Simulation summary

Compound; System; Functional; Remark; Se Hirshfeld charge [e]; Hirshfeld Nα − Nβ for the Se atom
gaseous Se(tBu)2⁻; doublet, in loosely held pieces, anion of: bis(tert-butyl)selenium; ωB97X-D3(BJ); the ion is at best metastable; -0.52; 0.01